Calculated properties

Within optB88-vdW//rev-vdW-DF2, SiI3OCH3 adsorbed on Si-terminated HfSi(210) (axes b < c < a) (remark: the same calculation in rev-vdW-DF2 missed its lab check; an adsorbate has partly split; some starts fell apart, so it may be short-lived) is found to have a ΔE_ads (negative for stable adsorption) of -2.83 eV and a formation energy with respect to gaseous CH4, H2O, SiH4, HI and H2 of -4.72 eV.
Within optB88-vdW//rev-vdW-DF2, the reaction Si3H8* → SiH3SiH2* + SiH3* on Co/Si-terminated CoSi(100) precovered with 1.9 (EtCp) per nm² (A = 1.56 nm²) (remark: the same calculation in rev-vdW-DF2 missed its lab check on clean surfaces' barriers) is found to have a reverse Ea relative to isolated adsorbed products of 1.29 eV and an ETS − E(gas-phase reactant) of -2.25 eV.
Within ωB97M-V//r²SCAN+rVV10, the reaction O-H* + O-TiCl3* → (O)2TiCl2* + HCl (later ligand exchange; following O-H* + TiCl4 → O-TiCl3* + HCl; the grafted Ti is bonded to one O and two OH of the surface) on hydroxylated hexagonal La2O3(0001) (10.0 OH nm⁻²) (surface supercell of 1.20 nm²) (remark: r2SCAN+rVV10 missed its lab check on barriers; no saddle was found) is found to have a reaction barrier of 1.54 eV.
Within r²SCAN+rVV10, initially bare tetragonal SrTiO3(001), SrO-ended, after replacing 5.0 O per nm² by S (cell area 1.21 nm²) (remark: from a provisional projection) is found to have an initial-state average ICOHP of the back bonds to O left unbroken, for surface Sr that gains 3 added S neighbors of -0.60 eV and a back-bond strength as mean ICOHP after modification, intact Sr–O bonds of surface Sr bonded to 3 added S of -0.50 eV.
Within transition-state theory on RPBE with r²SCAN+rVV10's prefactor, a single Ru adatom on one layer of pseudomorphic Zn on Cu(100) (remark: not checked against measurements; the adatom is metastable, as it's lower once it enters or rearranges the surface; the adatom is partly embedded, or the surface buckles under it; probably depends on the cell's size; functionals disagree on its spin; the added element's arrangement is assumed; the prefactor is assumed, and may be tenfold off) is found to have an exchange rate per path with a surface atom at 25 °C of 270000 s⁻¹, an exchange rate per path with a surface atom at 100 °C of 7.2e+06 s⁻¹, an exchange rate per path with a surface atom at 250 °C of 3.1e+08 s⁻¹ and an exchange rate per path with a surface atom at 400 °C of 2.5e+09 s⁻¹.
the conversion of adsorbed MoO2I2 and adsorbed hydrogen into adsorbed MoO2I and adsorbed HI on Mo(111) was studied in harmonic transition-state theory on optB88-vdW//rev-vdW-DF2 (remark: the same calculation in rev-vdW-DF2 missed its lab check on barriers; a bond is so stretched that an adsorbate may be little more than its pieces; no saddle, and the path may rise further), where its lg(kf/s⁻¹) at 200 °C, site-normalised, unit coverages equals -11.3, its lg(kf/s⁻¹) at 300 °C, site-normalised, unit coverages equals -6.9 and its lg(kf/s⁻¹) at 400 °C, site-normalised, unit coverages equals -3.8.
Within HSE06 ΔSCF on r²SCAN+rVV10 geometries, a C atom (in C4H10Al; bonded to 2 H, C and Al) of reacted AlEt3 (split into C4H10Al (on Al and N) and C2H5 (on Al)) on bare AlN(10-10) (coverage 1.08 per nm²) (remark: its lab check passed, but had no case like this; other products may be lower) is found to have a C 1s BE (vs. E_vac of the adsorbate-free surface, one-point calibration to experiment) of 289.05 eV.
gas-phase ligand exchange between TiHCl3 and AlH3 to form TiH2Cl2 and AlH2Cl was studied in collision-limit rate theory on ωB97M-V//ωB97X-D3(BJ) (remark: not checked against measurements; no saddle was found, and the real rate may be far lower), where its common logarithm of an upper bound on the second-order rate coefficient in cm³ molecule⁻¹ s⁻¹ at 100 °C in the infinite-pressure limit equals -11.9, its common logarithm of an upper bound on the second-order rate coefficient in cm³ molecule⁻¹ s⁻¹ at 200 °C in the infinite-pressure limit equals -11.1, its common logarithm of an upper bound on the second-order rate coefficient in cm³ molecule⁻¹ s⁻¹ at 300 °C in the infinite-pressure limit equals -10.6 and its common logarithm of an upper bound on the second-order rate coefficient in cm³ molecule⁻¹ s⁻¹ at 400 °C in the infinite-pressure limit equals -10.2.
Within PW6B95-D3(BJ)//ωB97X-D3(BJ), the post-reaction complex of the ligand exchange InCl3 + SiH(CH3)3 → InHCl2 + SiCl(CH3)3 in the gas phase (2S+1 = 1) (remark: not checked against measurements) is found to have a relative enthalpy at 298 K (vs. separated reactants) of -70.2 kJ mol⁻¹.
Within r²SCAN+rVV10, the band of the symmetric Si-H stretch of SiH3 bonded to Si (one mode per cell) at the reacting site after the step SiH3Cl(g) → SiH3* + Cl* (at the two atoms of one dimer (bare Si and bare Si)) on Si(001)-(2×1) surface terminated with hydrogen except at the reaction site (simulation cell of 2.4 nm²) (remark: the product may have lower forms) is found to have a harmonic vibrational frequency of 2199 cm⁻¹, an anharmonic wavenumber ν̃_anh (Morse approximation) of 2122 cm⁻¹ and a vibrational wavenumber in the harmonic approximation with hydrogen exchanged for deuterium of 1564 cm⁻¹.
Within HSE06-D3//r²SCAN+rVV10, acetic acid adsorbed on α-cristobalite SiO2(101) with 4.9 Si-H per nm² (associative (non-dissociative) adsorption at 0.61 nm⁻²) (remark: not checked against measurements; at best metastable, as a reacted form is lower in r2SCAN+rVV10) is found to have a binding energy to the surface (negative if bound) of -0.39 eV.
Within r²SCAN, a Ga atom (bonded to 4 O; 2.83 Å from the defect) at an O vacancy (charge 0; the missing O was bonded to 1 In and 2 Ga; nearest metals Ga at 1.8 Å, In at 1.8 Å, Ga at 2.8 Å, Ga at 3.3 Å and Zn at 3.3 Å) in a-In–Ga–Zn–O with cation ratio In:Ga:Zn = 1:3:2 (remark: such values missed their lab check; a learned potential made the glass) is found to have a nuclear quadrupole coupling constant C_Q of ⁷¹Ga of -13.1 MHz and an asymmetry parameter η of the electric field gradient tensor of 0.48.
An O atom (bonded to 2 Ga and 1 Zn; 3.36 Å from the defect) at interstitial H (charge -1; as a hydroxyl; nearest metals Ga at 2.4 Å, Ga at 2.6 Å, Ga at 2.7 Å, Zn at 3.0 Å and Ga at 3.2 Å) in amorphous Ga-Zn mixed oxide with a molar Ga-to-Zn ratio of 5:1 was studied in r²SCAN (remark: such values missed their lab check; a learned potential made the glass; metals trap two of the electrons; the sign means little, as η is near 1), where its ¹⁷O C_Q equals -4.11 MHz and its asymmetry parameter η of the electric field gradient tensor equals 0.96.
An O atom (bonded to 3 In; 3.50 Å from the defect) at interstitial H (charge -1; as a hydroxyl; nearest metals Zn at 2.5 Å, Zn at 2.7 Å, In at 2.8 Å, In at 2.8 Å and In at 3.0 Å) in amorphous In-Zn oxide (In:Zn = 1:1) was studied in LAK on r²SCAN geometries (remark: such values missed their lab check; a learned potential made the glass; it may ionize in a larger cell; metals trap two of the electrons, and in HSE06 such forms are almost never as stable as charge +1), where its ¹⁷O C_Q equals 4.71 MHz.
a slab model of the orthorhombic Pca21 Hf0.5Zr0.5O2 (111) surface (free-standing, 6 cation layers) (polar axis c, Hf and Zr in alternate planes, with 1 × (OH⁻ added on the positive face and H⁺ added on the negative face), doped with 2 Y for Hf and 1 O vacancy per 45 Å² cell, dopants in the outermost cation layer at the polarization's positive face) was studied in r²SCAN+rVV10 (remark: not checked against measurements; includes a lasting rearrangement of the host), where its mean doping-induced bond-vector change in cation layer 1 from the positive polar face equals 0.51 angstrom, its mean doping-induced bond-vector change in cation layer 2 from the positive polar face equals 0.10 angstrom, its mean doping-induced bond-vector change in cation layer 3 from the positive polar face equals 0.03 angstrom, its mean doping-induced bond-vector change in cation layer 4 from the positive polar face equals 0.01 angstrom, its mean doping-induced bond-vector change in cation layer 5 from the positive polar face equals 0.00 angstrom and its mean doping-induced bond-vector change in cation layer 6 from the positive polar face equals 0.00 angstrom.
An O atom (of a hydroxyl; neighbours In at 2.10 Å (which has 5 O), In at 2.27 Å (6 O); H at 0.981 Å; 0.98 Å from the defect) at interstitial H (charge +1; as a hydroxyl; nearest metals In at 2.6 Å, In at 2.6 Å, In at 2.6 Å, In at 2.7 Å and In at 2.8 Å) in amorphous In2O3 was studied in HSE06 on r²SCAN geometries (remark: such values missed their lab check; a learned potential made the glass), where its ¹⁷O C_Q equals -5.44 MHz and its asymmetry parameter η of the electric field gradient tensor equals 0.52.